{"compound": "SnGeO2", "space_group": "P21", "method": "SCAN0", "remark": "doubtful: it includes the strain energy of another functional's geometry", "formation energy referenced to the P213 phases of SnO and GeO [meV per atom]": -8.732}